DFT results

1. MgHg3Se4 [P-43m], Se self-interstitial: r2SCAN+rVV10 with HSE06 band edges (remark: further charges may be stable) ZPL (e⁻ capture at q = +1) 0.46 eV, relaxation energy E_rel (electron capture, initial charge +1) 0.35 eV, avg. phonon energy (e⁻ capture at q = +1) 20 meV, HR factor S, lower limit (e⁻ capture, charge state +1) 17.7, classical CC-diagram barrier to nonradiative electron trapping by a defect of charge +1 0.01 eV